Computed values

crystal  symmetry  theory  average volume per atom [A^3/atom]
TiTaRu2  P4/mmm  PET-MAD-S 1.6 (machine-learned potential)  15.3